Simulation summary

HfTiO₄ (No. 13) by r2SCAN+rVV10 -> magnetization M 0.0 μB per atom
NbC2O4 (Amm2) by r2SCAN+rVV10 -> atomic volume 15 Å³ per atom